First-principles data

- Ca2Nb3O8 (C2/m), (100) surface: r²SCAN WF 2.2 eV
- Ba7 Bi1 O32 Sr8 (P1, triclinic): r²SCAN bulk elastic modulus 66 GPa
- ordered Zn₂Sn₀.₁₂₅Si₀.₈₇₅O₄ (I-4, tetragonal): r²SCANh calculated electronic band gap 4.0 eV
- As1 B7 F56 Sn16 (Cm, monoclinic): HSE calculated electronic band gap 5.1 eV